Computed values

With HSE06, we obtain for CeAc2CrO6 (Fm-3m, #225) a theoretical least direct gap of 0.98 eV.

With r2SCAN, we obtain for MgIr3Ga2 (P4/mmm, #123) a nearest neighbours (Ir–Ga) of 2.56 Å and a nearest neighbours (Mg–Ir) of 2.69 Å.

Calculations on NbPd2Se3 (P2_1/m, #11) with r2SCAN+rVV10 yield a states at the Fermi level per eV per atom of its element (Pd 4d) of 0.59, a states at the Fermi level per eV per atom of its element (Nb 4d) of 0.42 and a states at the Fermi level per eV per atom of its element (Se 4p) of 0.53.

With r2SCAN+rVV10 shifted to the HSE06 gap, we obtain for RhPS4 (P-1) a refractive index at long wavelengths of 2.73, an electronic permittivity of 7.47, a refractive index at 589 nm of 3.14, a birefringence at long wavelengths of 0.722, a birefringence at 589 nm of 1.022 and an onset of direct absorption at 1 per μm of 2.25 eV.